First-principles data

## SnSiO4 (No. 3)
rigid-ion Morse (force field) results
cell volume per atom: 16.0 Å³ per atom